Task: estimate the PBE0-D3(BJ) result for the gas-phase reaction Hf(SiH3)Cl3 → HfCl3 + SiH3.
Answer: Hf-Si bond distance to the departing ligand in the reactant complex 2.707 Å, total Wiberg-Mayer bond order to the leaving ligand 0.92, relaxed force constant of the breaking bond 120 N/m, QTAIM charge of the leaving ligand in the reactant -0.34 e and De to unrelaxed fragments 272 kJ mol⁻¹